MgScPd₄Sn₂ (space group No. 166), neutral magnesium vacancy, pure-element reservoirs, 32-atom supercell; SevenNet-l3i5 (machine-learned potential); defect formation energy 1.59 eV
CsYIn₂Br₆ (space group No. 146), neutral native indium interstitial, pure-element reservoirs, 30-atom supercell; HSE06 (remark: doubtful: it includes the strain energy of another functional's geometry); defect formation energy 2.10 eV
Ti₉ZnIn₂ (space group No. 123), neutral antisite zinc on the indium sublattice, pure-element reservoirs, 24-atom supercell; LDA (remark: doubtful: it includes the strain energy of another functional's geometry); defect formation energy 0.56 eV
Pt₅Se₉Te (space group No. 156), neutral selenium vacancy (site 6 of 9), pure-element reservoirs, 60-atom supercell; MS-B86bl (remark: doubtful: it includes the strain energy of another functional's geometry); defect formation energy 1.65 eV
Y₈SiSe₃S₄ (space group No. 166), neutral sulfur vacancy (site 1 of 2), pure-element reservoirs, 32-atom supercell; PBEsol; defect formation energy 4.23 eV
MgCr₅S₈ (space group No. 119), neutral native magnesium interstitial, pure-element reservoirs, 28-atom supercell; SevenNet-l3i5 (machine-learned potential); defect formation energy -0.19 eV
AgCu₄Zn₈ (space group No. 12), neutral zinc vacancy (site 3 of 4), pure-element reservoirs, 26-atom supercell; r²SCAN (remark: doubtful); defect formation energy 1.24 eV
ZrRu₂Sn (space group No. 123), neutral antisite ruthenium on the tin sublattice, pure-element reservoirs, 32-atom supercell; PET-OMat-S (machine-learned potential); defect formation energy 1.91 eV
HfTi3Si4 (space group Pmc21), neutral Ti vacancy (site 1 of 2), 32-atom cell, from the pure elements; PBEsol; defect formation energy 3.59 eV
CdZnGeO4 (space group Cm), neutral Cd vacancy (5-fold site), 28-atom cell, from the pure elements; vdW-DF-C09 (remark: doubtful: it includes the strain energy of another functional's geometry); defect formation energy 4.64 eV
Pb3SnSe4 (space group Pmn21), neutral Se vacancy (site 3 of 3), 32-atom cell, from the pure elements; MACE-MPA-0 (machine-learned potential); defect formation energy 2.04 eV
Ca₂Cu₃Ga (space group No. 194), neutral calcium vacancy, pure-element reservoirs, 36-atom supercell; PBEsol; defect formation energy 1.33 eV
Cd₆HgTe₇ (space group No. 160), neutral antisite tellurium on the cadmium sublattice (site 5 of 6), pure-element reservoirs, 42-atom supercell; MACE-MPA-0 (machine-learned potential); defect formation energy 1.96 eV
InNbO₃, neutral antisite indium on the niobium sublattice in a sheet, pure-element reservoirs, 30-atom supercell; PBEsol; defect formation energy 5.94 eV
TaRu₅Al₄ (space group No. 2), neutral antisite aluminum on the ruthenium sublattice (next to 6 Al, 6 Ru and 2 Ta), pure-element reservoirs, 30-atom supercell; r²SCAN+SOC (remark: doubtful: it includes the strain energy of another functional's geometry); defect formation energy 0.55 eV
AuCuSn₂ (space group No. 164), neutral gold vacancy (next to 2 Au and 6 Sn), pure-element reservoirs, 36-atom supercell; PBEsol; defect formation energy 0.56 eV
Cd₃B₂O₆ (space group No. 2), neutral native cadmium interstitial, pure-element reservoirs, 44-atom supercell; r²SCAN; defect formation energy 2.73 eV
Rh₂PdZn₉ (space group No. 123), neutral zinc vacancy (site 4 of 4), pure-element reservoirs, 48-atom supercell; r²SCAN+D3(BJ)-ATM; defect formation energy 1.00 eV
Cu₄GaGe (space group No. 12), neutral gallium vacancy, pure-element reservoirs, 24-atom supercell; MACE-MPA-0 (machine-learned potential); defect formation energy 1.21 eV
anticotunnite caesium sulphide, neutral krypton in an interstitial position, Cs-rich environment, 48 atoms per supercell; PET-OMAD-S (machine-learned potential); defect formation energy 1.33 eV
TiNb₂Mo₄Al (space group No. 166), neutral antisite aluminum on the niobium sublattice, pure-element reservoirs, 32-atom supercell; LDA (remark: doubtful: it includes the strain energy of another functional's geometry); defect formation energy 0.17 eV
CuMnSeTe (space group Cm), neutral Se-on-Te antisite, 32-atom cell, from the pure elements; r²SCAN (remark: doubtful: it includes the strain energy of another functional's geometry); defect formation energy -0.59 eV
Sn₃Si₁₃ (space group No. 8), neutral silicon vacancy (site 13 of 13), Sn-rich environment, 48 atoms per supercell; r²SCAN (remark: doubtful: it includes the strain energy of another functional's geometry); defect formation energy 3.68 eV
Sr₂AuSb (space group No. 123), neutral antisite gold on the strontium sublattice, pure-element reservoirs, 32-atom supercell; MACE-MPA-0 (machine-learned potential); defect formation energy 2.26 eV